- amorphous Si$_{42}$C$_{10}$O$_{64}$ cell representing H-free SiOC with 9 at.% C, one Ar atom: r2SCAN on r2SCAN+rVV10 geometries (remark: not checked against measurements; the glass is a bond-switching model; in some cells the top is approximate, as no saddle converged) barrier to permeation (highest point of the easiest path through the glass, relative to the free gas, median over 5 cells) 1.12 eV, barrier to diffusion (highest point of the easiest path through the glass, relative to the lowest site, median over 5 cells) 1.21 eV
- Al$_{2}$SiO$_{5}$ (amorphous), one triplet O2 molecule, bottleneck of one supercell, Al3Si3O6 ring, centered 1.58 Å from the nearest atom of the pristine host, shortest guest–host distance 2.38 Å for O···O: transition-state theory on r2SCAN+rVV10 (remark: not checked against measurements; a learned potential made the glass; bonds of the glass change; the search can miss sites where the gas takes an electron or reacts; uncertain by an order of magnitude or more; a real film may be far more permeable) log10 of the permeability in mol/(m s Pa) (that cell's, dilute gas, 25 °C) -46.9, log10 of the permeability in mol/(m s Pa) (that cell's, dilute gas, 200 °C) -35.4, log10 of the permeability in mol/(m s Pa) (that cell's, dilute gas, 400 °C) -29.5, log10 of the permeability in mol/(m s Pa) (that cell's, dilute gas, 900 °C) -23.5
- 4H-SiC (P63mc), Fe on Si's site, 4H polytype, charge -1, spin 5/2, on the hexagonal site of Si, about C3v symmetry, nucleus: C with 4 Si at 1.87 to 1.89 Å, 4.77 Å from the atom with the most spin, mean of 6 alike: r2SCAN on HSE06 geometries (remark: in a test radical the isotropic part was over 25% off the all-electron value) isotropic ¹³C hyperfine coupling a 2.30 MHz, axial ¹³C hyperfine coupling b (A∥ = a + 2b) 0.53 MHz
- an interstitial O2 molecule in amorphous InGaZnO4 of low density (5.24 g/cm³): DD-PBE0 (remark: a learned potential made the glass; not checked against measurements, and a related check on crystals missed) standard deviation over sites beside voids of the effective correlation energy U 0.49 eV